Computed values

PBEsol gives neutral scandium on the gallium site in intermetallic ScZrCu₄Ga₂ (P6̄m2, no. 187) (32-atom cell) a N(E) within ~0.4 eV of EF of 0.473 states/eV per atom.